Simulation summary

* Ba2GeO2Te2 in P21/m, #11, Ge_i[0], 28-atom cell: DD-RSH-CAM calculated HOMO-LUMO gap 0.729 eV
* In2Ga3PSb4 in Cm, #8: HSE06 calculated HOMO-LUMO gap 0.066 eV
* epsilon-InSe in P-6m2, #187, Ag_Se (site 1 of 2), 1 in 16: DD-RSH-CAM calculated HOMO-LUMO gap 0.000 eV
* stannite-type Cu2ZnSnS4, C_Zn, 1 in 4: r²SCAN+D3(BJ) calculated HOMO-LUMO gap 0.000 eV
* In2Al6As3Sb5 in R3m, #160, v_Al[0] (site 4 of 6), 48-atom cell: SOGGA calculated HOMO-LUMO gap 0.000 eV
* β-WSi2, Sc_W, 1 in 9: r²SCAN+rVV10 calculated HOMO-LUMO gap 0.000 eV
* Mg7NiO8 in P4/mmm, neutral O vacancy (site 3 of 4), 32-atom cell: HSE06 calculated HOMO-LUMO gap 1.257 eV, net spin magnetic moment per cell 4 μB, largest local magnetic moment (spin contribution) 1.730 μB
* Sr12Cd8GeP15 in Cm, #8: N12-SX calculated HOMO-LUMO gap 0.000 eV
* Ag2TeS in P1, Pt substituting for Ag (site 3 of 4), 1 in 16: SG4 calculated HOMO-LUMO gap 0.000 eV
* ZrSiO4 in I41/amd, V substituting for Si, 1 in 8: DD-r²SCANH calculated HOMO-LUMO gap 3.999 eV, net spin magnetic moment per cell 1 μB, largest local magnetic moment (spin contribution) 0.781 μB
* K2YSbSe4 in P2/m, #10, P_Se (next to 1 Sb and 2 Y), 1 in 16: HLE17 calculated HOMO-LUMO gap 0.000 eV
* Cd5HgSbSe5 in R3, #146, far pair: OFR2 calculated HOMO-LUMO gap 0.000 eV
* LiTiP2O7 in P21, #4, v_O[0] (site 6 of 7), 44-atom cell: CAM-B3LYP calculated HOMO-LUMO gap 6.696 eV, net spin magnetic moment per cell 4 μB, largest local magnetic moment (spin contribution) 0.780 μB
* Ga7As6Sb in I-4m2, #119, v_Ga[0] (site 4 of 4), 28-atom cell: PBEsol calculated HOMO-LUMO gap 0.000 eV
* Ga6As5Sb in P3m1, #156: TPSS calculated HOMO-LUMO gap 0.000 eV
* SrCaPt in F-43m, #216, Sr_Ca[0], 48-atom cell: LDA calculated HOMO-LUMO gap 0.000 eV
* InMn2GaO6 in R3, #146, Pb_Ga, 1 in 4: r²SCAN+rVV10 (remark: doubtful: the cell isn't fully relaxed) calculated HOMO-LUMO gap 0.000 eV
* In7P5Sb2 in Cm, #8, Fe_In (site 6 of 7), 1 in 21: HSE06 (remark: doubtful: the moment doesn't fit the electron count, so bands are partly filled on this k-mesh) calculated HOMO-LUMO gap 0.000 eV, net spin magnetic moment per cell 3.493 μB, largest local magnetic moment (spin contribution) 3.484 μB
* ordered Si0.5Sn0.5 in C2, #5, Bi_Sn (site 3 of 5), 1 in 15: r²SCAN-L calculated HOMO-LUMO gap 0.000 eV
* Ga4BAs5 in R3m, #160, Si_B, 1 in 4: r2SCAN calculated HOMO-LUMO gap 0.000 eV
* InGaAl2Sb4 in Amm2, #38, v_Sb[0] (site 2 of 6), 32-atom cell: HSE06 calculated HOMO-LUMO gap 0.000 eV
* ordered Sn0.25Si0.25Ge0.5 in P-4m2, #115, Pb_Si (site 2 of 2), 1 in 6: AM05 calculated HOMO-LUMO gap 0.000 eV
* In7GaAs8 in I-4m2, P substituting for As (next to 4 In), 1 in 16: MS1 calculated HOMO-LUMO gap 0.000 eV
* KNaCd2Sb2 in P-3m1, #164: rev-vdW-DF2 calculated HOMO-LUMO gap 0.000 eV